Simulation summary

When IrAu7 in Fm-3m is calculated with MACE-MPA-0 (machine-learned potential), the bulk modulus is 156 GPa. We ran r2SCAN meta-GGA on LiVPtZn in F-43m and found that its bulk modulus is 156 GPa. We ran GGA-PBEsol on HgZn3S2Te2 in R3m and found that its lattice constant a is 4.099 Å, its lattice constant c is 40.98 Å, its density is 5.983 g/cm³ and its mean distance to the nearest neighbour is 2.453 Å. When Mg3Lu4Al in P4/mmm (-1.2% biaxial strain in the (001) plane) is calculated with r2SCAN meta-GGA, the density of states within about 0.2 eV of the Fermi level is 0.733 states/eV per atom, the energy relative to the unstrained cell is 1.420 meV/atom and the mean in-plane stress, positive in tension is -0.639 GPa. We ran DD-r2SCANH on MgZn5S4Se2 in P3m1 (at 3 GPa) and found that its theoretical band gap is 3.37 eV. When K3Ca2F7 in I4/mmm is calculated with r2SCAN meta-GGA, the formation energy is -3.57 eV/atom. We ran r2SCAN meta-GGA on B1 YN (-1.5% biaxial strain in the (111) plane, other dimensions held) and found that its energy relative to the unstrained cell is 9.055 meV/atom and its mean in-plane stress, positive in tension is -6.812 GPa. When LaIrPdSb2 in P4/nmm (-4.5% uniaxial strain along [001]) is calculated with r2SCAN meta-GGA, the theoretical band gap is 0.00 eV.